First-principles data

Compound, Symmetry, System, Theory, Substitution energy [eV]
InAl2As3, Cc, "Ga substituting for In, 1 in 8", PBEsol, -0.18